Calculated properties

With r2SCAN meta-GGA, we obtain for Rh5Si3 (Pbam) a theoretical band gap of 0.0 eV.

Experimentally, SiO2 (amorphous, glass) has a formation enthalpy of -903.49 kJ/mol. With r2SCAN meta-GGA, we obtain for SiO₂ (R3̄c) a formation energy of -2.9 eV/atom.

Calculations on BiTa3Sb2O12 (C2/c) with r2SCAN meta-GGA yield a volume of 14 Å³/atom.

Calculations on In7Cl9 (Pa-3) with r2SCAN+rVV10 yield a formation energy of -1.1 eV/atom.

With the study of a defect (r2SCAN, against HSE06's band edges, with one trapped carrier's self-interaction removed), we obtain for H at an interstitial site in InI (Cmcm) a defect's formation energy in mid-gap, under the growth that favours it of 1.65 eV.

With r2SCAN+rVV10, we obtain for H at an interstitial site in BeTe (F4̄3m) a binding energy of one added H atom of -1.85 eV, a volume that one added H atom takes up of 12.5 Å³ and a change of the cell's net moment with one H atom added of 1 μB.

With r2SCAN meta-GGA, we obtain for Pd₃Rb₂Se₄ (Fmmm) a shear modulus of 9 GPa and a Young's modulus of 24 GPa.

With HSEsol, we obtain for Mg₂Pt₂SnO₁₀H₄ (R3̄) a formation energy of -1.4 eV/atom.